Calculated properties

MoTi₂HfN₄ in #10 / DFT-r2SCAN / mass per unit volume 8.667 g/cm^3 / avg. NN distance r_NN 2.147 Å / a 5.299 Å / cell parameter along the b axis 3.066 Å / c lattice constant 10.21 Å / conventional-cell β 100.0 degrees
Sn₄Rh₄Ba₃ in #121, Ga dopant on a Sn site, 1 in 12 / vdW-DF3-opt2 / electronic DOS in a window of about ±0.4 eV centered on the Fermi energy 0.591 states/eV per atom
wurtzite ZnO, Te dopant on a Zn site, 5.56% Te / DFT-PBEsol / a 3.254 Å / c lattice constant 5.308 Å / ⟨d_NN⟩ (dopant site, 4-fold coordination) 2.338 Å / relative change in volume per atom 3.363 %
MoZr₂Ti₂C₅ in #160, neutral antisite Ti on the Zr sublattice (site 1 of 2), 40-atom cell, from the pure elements / PET-OMAD-S (machine-learned potential) / formation energy E_f -0.06 eV
BeGeSb₂ in #122, (110) slab, 8.2 Å film / HISS / ionization energy 5.19 eV
AuBaSbTe₃ in #11 / PET-MAD-S 1.6+D3(BJ) (machine-learned potential) / enthalpy of formation -0.73 eV/atom
InNb₃ in #223, Au dopant on an In site, 6.25% Au / rev-vdW-DF2 / electronic DOS in a window of about ±0.4 eV centered on the Fermi energy 1.254 states/eV per atom
AuKS₃ in #15, (001) slab, 6.9 Å film / DFT-r2SCAN / electron affinity 2.84 eV
Ni₄LaSi₂ in #140 / DFT-HSE06 / calculated energy gap 0.00 eV
La2Y4Sn3O2 in I4/mmm, neutral O vacancy, 33-atom cell, from the pure elements / DFT-PBEsol / formation energy E_f 6.64 eV
Rh₄MgSr₂As₃ in #21 / DFT-r2SCAN / a 5.950 Å / cell parameter along the b axis 5.952 Å / c lattice constant 10.57 Å
In5Ga2P6As in R3m, neutral In vacancy (site 1 of 5), 42-atom cell / TM (remark: doubtful: the moment doesn't fit the electron count, so bands are partly filled on this k-mesh) / calculated energy gap between occupied and unoccupied states 0.000 eV